At the r²SCAN level, Ti3NbFe (space group C2/m) (under 2 GPa) shows a distance from iron to the furthest atom in its first coordination sphere of 2.600 Å and a change in cell volume of -1.307 %.